Computed values

Within r2SCAN+rVV10 on r2SCAN geometries, an extra Ca atom in amorphous Ta3N5 (charge +2, Fermi level at mid-gap, mean over cells' lowest sites) (remark: not checked against measurements; a learned potential made the glass) is found to have a solution energy (against bulk Ca) of -5.31 eV and a solution energy (against a free Ca atom) of -7.55 eV.
Within RPBE on r2SCAN geometries, tantalum interstitial in amorphous W36Si14N50 (relaxation started from the biggest holes in the network, averaged over sites) (remark: not checked against measurements; a learned potential made the glass; the glass settled further at some sites) is found to have a solution energy (against bulk Ta) of -0.92 eV.
Within DFT (r2SCAN), Sb on Al's site in Ru2Al3 [I4/mmm] (the lowest of the inequivalent sites) (remark: not checked against measurements) is found to have a solution energy (against bulk Sb and bulk Al) of 1.29 eV.
Within DFT (r2SCAN), substitutional calcium in Cu [Fm-3m, no. 225] (remark: not checked against measurements) is found to have a solution energy (against bulk Ca) of 1.40 eV.